Calculated properties

Calculations on CoAsTe in Pbca with r²SCAN yield an energy of formation of -0.22 eV per atom.

Calculations on UScO4 in R-3m with r²SCAN yield a volume of 11.9 Å³ per atom.

Calculations on VPbRbO4 in P6_3 with r²SCAN yield an energy of formation of -2.18 eV per atom.

With r²SCAN, we obtain for RuCo3Fe2Ge2 in P-4m2 a volume of 12.1 Å³ per atom.

Calculations on PbBrF in Pnma with HSEsol yield a calculated least direct gap of 4.46 eV, a density of 7.41 g/cm³ and an energy above competing phases of 11 meV/atom.

With r²SCAN, we obtain for YPtGe in P63/mmc a density of 9.93 g/cm³, an energy above competing phases of 54 meV/atom, a cohesive energy of 5.74 eV/atom and a states at Fermi level of 0.65 per eV per atom.

Calculations on Fe2La2Na2Cl3 in P-3m1 with r²SCAN yield an energy of formation of -1.31 eV per atom.

Calculations on Zr2Li7N5 in R3m with r²SCAN yield an energy of formation of -0.98 eV per atom.

With r²SCAN+rVV10, we obtain for BiBa4KP2 in C2/c (non-spin-polarized) a density of 4.62 g/cm³ and a cohesive energy of 3.55 eV/atom.

With r²SCAN, we obtain for Li6Ca3B4O12 in P312 a calculated band gap of 4.50 eV.

Calculations on xenotime-type EuAsO4 with PBE yield a density of 5.62 g/cm³, an energy above competing phases of -161 meV/atom, a cohesive energy of 4.96 eV/atom and a states at Fermi level of 1.54 per eV per atom.

With PBE, we obtain for UNaN2 in I4_1/amd an energy of formation of -0.97 eV per atom.